At the r²SCAN level, TbMnSi (P4/nmm) shows a density of 6.91 g/cm³, an energy above the lowest-energy combination of other phases of -14 meV/atom and a DOS at the Fermi level of 0.41 per eV per atom. At the r2SCAN+rVV10 level, diamminemagnesium chloride (Mg(NH3)2Cl2) (#74) shows a density of 1.77 g/cm³, an energy above the lowest-energy combination of other phases of -87 meV/atom and an atomisation energy per atom of 3.52 eV per atom. At the r²SCAN level, Pt6LaB2 (#191) shows a density of 14.54 g/cm³, an energy above the lowest-energy combination of other phases of -74 meV/atom, an atomisation energy per atom of 6.36 eV per atom and a DOS at the Fermi level of 0.30 per eV per atom. According to r²SCAN, trisilver arsenate (Ag3AsO4) (#164) has a density of 6.53 g/cm³, an energy above the lowest-energy combination of other phases of 21 meV/atom and an atomisation energy per atom of 3.59 eV per atom. In the lab, Ag3AsO4 (P-43n) shows a density of 6.657 g/cm³ (298 K). At the r2SCAN+rVV10 level, La3GeI3 (I4132) shows a density of 5.71 g/cm³, an energy above the lowest-energy combination of other phases of -37 meV/atom, an atomisation energy per atom of 4.51 eV per atom and a DOS at the Fermi level of 0.41 per eV per atom. According to r²SCAN, AgGa3As2Se2 (P-4m2) has a density of 5.43 g/cm³, an energy above the lowest-energy combination of other phases of 17 meV/atom and an atomisation energy per atom of 3.25 eV per atom. At the r2SCAN+U level, V3NbO8 (#10) shows a density of 4.92 g/cm³ and an energy above the lowest-energy combination of other phases of 7 meV/atom. According to r²SCAN, Al2Te2Se (Imm2) has a density of 4.21 g/cm³, an energy above the lowest-energy combination of other phases of 28 meV/atom and an atomisation energy per atom of 3.54 eV per atom. At the r²SCAN level, Ni12Fe3Li (#123) shows a density of 8.47 g/cm³, an energy above the lowest-energy combination of other phases of 12 meV/atom, an atomisation energy per atom of 4.55 eV per atom and a DOS at the Fermi level of 0.51 per eV per atom. At the r2SCAN+rVV10 level, TiPb3O5 (#4) shows a density of 8.02 g/cm³, an energy above the lowest-energy combination of other phases of 47 meV/atom and an atomisation energy per atom of 5.13 eV per atom. At the r2SCAN+rVV10 level, KLi2O3H3 (#63) shows a density of 1.98 g/cm³, an energy above the lowest-energy combination of other phases of 26 meV/atom and an atomisation energy per atom of 3.80 eV per atom. At the r²SCAN level, Ga4Ba3O9 (#2) shows a density of 5.17 g/cm³, an energy above the lowest-energy combination of other phases of -19 meV/atom and an atomisation energy per atom of 5.22 eV per atom. At the r2SCAN+rVV10 level, TaAsTe (#71) shows a density of 10.15 g/cm³, an energy above the lowest-energy combination of other phases of 88 meV/atom, an atomisation energy per atom of 5.04 eV per atom and a DOS at the Fermi level of 0.44 per eV per atom. According to r²SCAN, Mg8Pd2Pt (Immm) has a density of 4.98 g/cm³, an energy above the lowest-energy combination of other phases of 32 meV/atom, an atomisation energy per atom of 3.00 eV per atom and a DOS at the Fermi level of 0.28 per eV per atom. According to r²SCAN, orthorhombic holmium orthochromite has a density of 8.17 g/cm³ and an energy above the lowest-energy combination of other phases of -60 meV/atom. According to r²SCAN, Al5FeMn4 (#123) has a density of 4.99 g/cm³, an energy above the lowest-energy combination of other phases of 12 meV/atom, an atomisation energy per atom of 3.85 eV per atom and a DOS at the Fermi level of 0.46 per eV per atom. At the r²SCAN level, Mo3B2 (P4/mbm) shows a density of 9.05 g/cm³, an energy above the lowest-energy combination of other phases of 21 meV/atom, an atomisation energy per atom of 6.25 eV per atom and a DOS at the Fermi level of 0.47 per eV per atom. Measurements on it find a density of 9.071 g/cm³ (X-ray density). At the r²SCAN level, calcium magnesium nitride (CaMg2N2) (#164) shows a density of 2.96 g/cm³, an energy above the lowest-energy combination of other phases of -48 meV/atom and an atomisation energy per atom of 4.00 eV per atom. At the r²SCAN level, La2Co3RuGe4 (P-4m2) shows a density of 7.96 g/cm³, an energy above the lowest-energy combination of other phases of 12 meV/atom, an atomisation energy per atom of 4.96 eV per atom and a DOS at the Fermi level of 0.56 per eV per atom. At the r²SCAN level, YNi4P2 (P42/mnm) shows a density of 7.19 g/cm³, an energy above the lowest-energy combination of other phases of 9 meV/atom, an atomisation energy per atom of 5.07 eV per atom and a DOS at the Fermi level of 0.72 per eV per atom. At the r2SCAN+D4 level, PtTe (#166) shows a density of 11.63 g/cm³, an energy above the lowest-energy combination of other phases of -6 meV/atom and a DOS at the Fermi level of 0.44 per eV per atom. According to r2SCAN+U, triiron tetraoxide (Fe3O4) (#74) has a density of 5.11 g/cm³. Measurements on Fe3O4 (spinel, Fd-3m) find a density of 5.24 g/cm³ (293 K). According to r²SCAN, Nb4N5 (I4/m) has a density of 7.24 g/cm³, an energy above the lowest-energy combination of other phases of 26 meV/atom, an atomisation energy per atom of 6.75 eV per atom and a DOS at the Fermi level of 0.20 per eV per atom. According to r²SCAN, Nb5Ge3H (#140) (NM calculation) has a density of 8.34 g/cm³, an atomisation energy per atom of 5.67 eV per atom and a DOS at the Fermi level of 0.428 per eV per atom. According to r²SCAN, half-Heusler IrZrSb has a density of 10.61 g/cm³, an energy above the lowest-energy combination of other phases of -350 meV/atom and an atomisation energy per atom of 6.23 eV per atom. According to r²SCAN, α-manganomanganic oxide has a density of 4.88 g/cm³, an energy above the lowest-energy combination of other phases of -55 meV/atom and an atomisation energy per atom of 5.09 eV per atom. In the lab, it shows a density of 4.84 g/cm³ (hausmannite (alpha)) and a cohesive energy of 3226.6 kJ/mol, or 4.7774 eV per atom (298 K). At the r2SCAN+rVV10 level, LiCs2Br3 (#63) shows a density of 4.01 g/cm³, an energy above the lowest-energy combination of other phases of 5 meV/atom and an atomisation energy per atom of 3.22 eV per atom. At the r²SCAN level, Co2AsO4Cl (#129) shows a density of 4.87 g/cm³, an energy above the lowest-energy combination of other phases of 55 meV/atom and an atomisation energy per atom of 4.31 eV per atom. According to r2SCAN+U, Al2VO5 (Cmcm) has a density of 3.82 g/cm³ and an energy above the lowest-energy combination of other phases of 41 meV/atom. According to r²SCAN, AlNaSe2 (#140) has a density of 3.73 g/cm³, an energy above the lowest-energy combination of other phases of 24 meV/atom and an atomisation energy per atom of 3.64 eV per atom. At the r2SCAN+U level, Ruddlesden–Popper V2Sr3O7 shows a density of 5.24 g/cm³ and an energy above the lowest-energy combination of other phases of 7 meV/atom. At the r²SCAN level, dimagnesium nickel tetrahydride (Mg2NiH4) (#44) shows a density of 2.85 g/cm³, an energy above the lowest-energy combination of other phases of 39 meV/atom and an atomisation energy per atom of 2.75 eV per atom. As measured, Mg2NiH4 (C2/c) has a density of 2.685 g/cm³.